DD-PBE0 run on defect of charge +2 consisting of holes self-trapped as a peroxide in non-crystalline Ga2O3, on atoms within a few Å of an O site at the top of the valence band, originally bonded to Ga at 1.84 Å, Ga at 1.90 Å, Fermi level at the conduction band minimum, against the perfect film (remark: a learned potential made the glass; not checked against measurements, and a related check on crystals missed; one site in one model; includes a lasting rearrangement of the glass) finished: formation energy (charge +2) = 5.86 eV
rev-vdW-DF2 run on Al(iPr-amd)I adsorbed on Al/Ni-terminated NiAl(110), iPr-amd: N,N'-diisopropylacetamidinate (remark: a bond is so stretched that an adsorbate may be little more than its pieces; some starts fell apart, so it may be short-lived) finished: net Bader charge on the adsorbate = 0.57 e, work function change on adsorption (one adsorbate per 1.64 nm²) = -1.17 eV, highest harmonic wavenumber of the adsorbate = 3093 cm-1
HSE06 hybrid DFT run on F_O in amorphous In-Zn oxide (In:Zn = 1:1), at the oxygen site bound to zinc at 1.86 and 1.88 Å and to indium at 2.07 Å before defect formation (remark: a learned potential made the glass; not checked against measurements; one site in one model) finished: transition level below conduction band (+1/-1) = -0.63 eV
r2SCAN+rVV10//rev-vdW-DF2 run on *AlHF2 → *AlHF + *F on the Al/Ir-terminated IrAl(110) facet (remark: the same calculation in rev-vdW-DF2 missed its lab check; the saddle has no imaginary mode on a rigid slab) finished: energy of the transition state relative to the gas-phase reactant = -2.39 eV
r2SCAN+rVV10//rev-vdW-DF2 run on NbBr adsorbed on Si-terminated NbSi2(10-12) (remark: the same calculation in rev-vdW-DF2 missed its lab check) finished: formation energy (against Nb(s), HBr(g) and H2(g)) = -2.27 eV
ωB97X-D3(BJ) run on gas-phase reaction WF6 + Si(OH)(NH2)3 → W(OSi(NH2)3)F5 + HF, second reactant: a molecular model of a silanol on nitride; surface modeled: silicon nitride finished: W-O distance (new bond in the first product) = 1.80 Å, W-O Mayer bond order (new bond in the first product) = 1.36, Hirshfeld charge on the W in the first product = 0.95 e, H-F distance (new bond in the second product) = 0.93 Å, H-F Mayer bond order (new bond in the second product) = 0.97
r2SCAN on HSE06 geometries run on hexagonal GeO2, oxygen vacancy next to an oxygen vacancy (V_O–V_O), charge +1, spin 1/2, about C1 symmetry, nucleus: O with 2 Ge at 1.73 to 1.78 Å, 1.78 Å from the atom with the most spin, the lower in isotropic coupling's size of 2 such (remark: this charge is never the stable one) finished: quadrupole coupling eQVzz/h of ¹⁷O = -6.96 MHz, net spin on the atom (in its Voronoi cell) = 0.086 electrons
r2SCAN on r2SCAN+rVV10 geometries run on bare monoclinic HfO2(-111), C atom (bonded to 2 O and C, and to O of the surface) of intact adsorbed acetic acid, coverage 0.76 per nm² (remark: at best metastable, as a reacted form is lower) finished: Bader charge of C (ground state) = 1.56 e, Bader charge of C (with the core hole, counting its charge) = 0.43 e, adsorbate's gain of Bader electrons with the core hole (which overstates the charge transfer) = 0.71
scalar-relativistic Hartree-Fock run on isolated Cd⁰–Tl⁰ atom pair, lowest-lying state found, measured from the free-atom dissociation limit (remark: not checked against measurements; lacks spin-orbit coupling, which matters here) finished: interaction energy (2 Å apart) = 6.167 eV, interaction energy (2.2 Å apart) = 2.952 eV, interaction energy (2.4 Å apart) = 1.428 eV, interaction energy (2.6 Å apart) = 0.693 eV, interaction energy (2.8 Å apart) = 0.335 eV
r2SCAN meta-GGA run on amorphous oxide with a metal composition of In:Ga:Zn = 1:4:1, O atom (bonded to 4 Ga; to 3 Ga without the defect; 3.33 Å from the defect) at interstitial H (charge -1; as a hydroxyl; nearest metals Ga at 2.4 Å, Ga at 2.4 Å, Ga at 2.4 Å, Ga at 2.5 Å and Ga at 2.8 Å) (remark: such values missed their lab check; a learned potential made the glass; it may ionize in a larger cell; metals trap two of the electrons, and in HSE06 such forms are almost never as stable as charge +1) finished: quadrupole coupling C_Q of ¹⁷O = 3.92 MHz, field-gradient asymmetry η = 0.46
r2SCAN+rVV10 run on Ti-substituted Hf0.5Zr0.5O2 (monoclinic, P21/c) with a Ti cation fraction of 6.25%, on a (111) polar-phase template at +3% epitaxial strain, in its own energetically favored orientation, one Hf15Zr15Ti2O64 quasirandom configuration (remark: not checked against measurements) finished: energy relative to the polar Pca21 film = -42.8 meV per formula unit
r2SCAN meta-GGA run on InGaZnO4 (amorphous, quench rate = 3 K/ps), In atom (neighbours O at 2.07, 2.10, 2.14, 2.19 and 2.27 Å; nearest metal Zn at 3.02 Å; 4.21 Å from the defect) at an O vacancy (charge +1; the missing O was bonded to 1 In, 1 Ga and 1 Zn; nearest metals In at 1.8 Å, Ga at 2.2 Å, Zn at 2.2 Å, Zn at 2.8 Å and Ga at 3.0 Å) (remark: a learned potential made the glass; it may ionize in a larger cell; this form is never the stable one in HSE06) finished: net s spin on the atom (in its PAW sphere) = 0.005 electrons, net p spin on the atom (in its PAW sphere) = 0.001 electrons, net d spin on the atom (in its PAW sphere) = 0.000 electrons
optB88-vdW//rev-vdW-DF2 run on adsorbed layer of O atoms on Si-terminated NiSi2(111), lateral cell area: 1.15 nm² (remark: not checked against measurements; lies above a mixture of thinner and denser layers in rev-vdW-DF2) finished: mean formation energy per adsorbate (2.6 per nm², against O2(g)) = -2.73 eV
HSE06 on r2SCAN geometries run on amorphous In-Ga-Zn oxide (In:Ga:Zn = 3:1:2), Zn atom (bonded to 4 O; 3.24 Å from the defect) at interstitial H (charge -1; as H on metal; nearest metals Ga at 1.6 Å, Zn at 2.1 Å, In at 3.1 Å, Zn at 3.2 Å and In at 3.3 Å) (remark: such values missed their lab check; a learned potential made the glass; usually not the lowest form at this charge; includes a lasting rearrangement of the glass) finished: quadrupole coupling C_Q of ⁶⁷Zn = 25.4 MHz
r2SCAN on HSE06 geometries run on Ge-I, vacancy next to an oxygen interstitial (V_Ge–O_i), at the measured lattice, charge -1, spin 1/2, about Cs symmetry, nucleus: Ge with 4 Ge at 2.47 to 2.55 Å, 2.55 Å from the atom with the most spin (remark: probably depends on the cell's size; sensitive to the k-mesh) finished: net spin on the atom (in its Voronoi cell) = 0.048 electrons
scalar-relativistic CCSD(T) run on isolated Na⁰–Na⁰ atom pair, lowest-energy state found, classical scattering from the repulsive branch, as a function of c.m. collision energy (remark: not checked against measurements) finished: momentum-transfer cross section (at 100 eV) = 2.30 Å², momentum-transfer cross section (at 300 eV) = 1.17 Å², momentum-transfer cross section (at 1000 eV) = 0.468 Å², momentum-transfer cross section (at 3000 eV) = 0.186 Å²
r2SCAN ΔSCF on r2SCAN+rVV10 geometries run on α-cristobalite SiO2(101) with 2.4 OSiMe3 and 2.4 OH per nm², C atom (in C7H6O; bonded to H, O and C, and to C of the surface) of reacted benzaldehyde (turned into C8H9O (with CH3 from the slab, on Si)), coverage 0.61 per nm² (remark: its lab check passed, but had no case like this; one of several forms of this termination; other products may be lower) finished: core-level C 1s binding energy (from the vacuum level of the adsorbate-free surface, calibrated to one measured line) = 291.35 eV
DFT (PBEsol) run on bcc Ta, magnesium–vacancy pair moving on the tantalum sublattice, path: the lowest for long-range travel (remark: a rival form or path lies close; this method missed its lab check) finished: lowest principal value of the saddle's elastic dipole less the ground state's orientation average (positive if it expands the crystal) = -3.6 eV, middle principal value of the saddle's elastic dipole less the ground state's orientation average (positive if it expands the crystal) = 1.7 eV, highest principal value of the saddle's elastic dipole less the ground state's orientation average (positive if it expands the crystal) = 3.5 eV
r2SCAN-D4//ωB97X-D3(BJ) run on gaseous Ru(O2CH)3⁺, triplet, cation of: tris(formato)ruthenium finished: electronic energy of the singlet relative to the triplet = 0.32 eV
harmonic transition-state theory on RPBE//rev-vdW-DF2 run on *CH3NHCH → *CH3NHC + *H on the Al/Co-terminated CoAl(110) facet (remark: the saddle is mainly another motion than the bond's breaking) finished: log10 of the forward rate constant in s⁻¹ (200 °C) = 11.9, log10 of the forward rate constant in s⁻¹ (300 °C) = 12.2, log10 of the forward rate constant in s⁻¹ (400 °C) = 12.4, log10 of the backward rate constant in s⁻¹ (300 °C, per site at unit coverages) = 0.2
ωB97M-V/SMD//B3LYP-D4 run on W–O bond cleavage in WO2(OH)-OWO2OH (a cluster model of WO3) by OH⁻ in aqueous solution, 3 additional explicit water molecules, 1 M etchant, hydrolysis (remark: this method missed its lab check; the change with temperature is unreliable; the metal has fewer neighbors than in many solids, so may react far more easily than its film; the metal may hold too few waters; ωB97M-V's barriers on metals are below measured ones; forms with a further bridge, which can be much lower, were left out) finished: Gibbs energy barrier at 80 °C (largest rise from the reactants or any minimum reached first) = 51.8 kJ/mol, log10 of the Eyring rate per bond in s⁻¹ (80 °C, 1 mol/L of etchant) = 5.2
r2SCAN+rVV10 run on pristine Ru(0001), H2O adsorbed on a full inhibitor layer of hexanethiol (bound by HexSH → C6H13S* + ½ H2; 5.7 per nm²), slab cell with a surface area of 1.57 nm² finished: change in the cell's dipole moment on adsorption (positive if its positive end points outward) = -0.13 e Å, change in work function on adsorption = 0.14 eV, zero-point correction to the adsorption energy = 0.06 eV, harmonic entropy of adsorption (250 °C, 1 bar) = -130 J/(mol K)
LAK on r2SCAN geometries run on amorphous indium-gallium oxide (1:5 In:Ga), Ga atom (bonded to 4 O; 3.86 Å from the defect) at interstitial H (charge +1; as a hydroxyl; nearest metals In at 2.4 Å, Ga at 2.5 Å, In at 2.6 Å, Ga at 3.0 Å and Ga at 3.4 Å) (remark: such values missed their lab check; a learned potential made the glass) finished: quadrupole coupling C_Q of ⁷¹Ga = -13.5 MHz
HSE06 hybrid DFT run on Cu on S's site in free-standing monolayer 2H-MoS2 (remark: a lower bound, as the guest's own compounds aren't counted; not checked against measurements) finished: formation energy when neutral (Mo-rich, with Cu from fcc Cu) = 1.92 eV, formation energy when neutral (S-rich, with Cu from fcc Cu) = 3.38 eV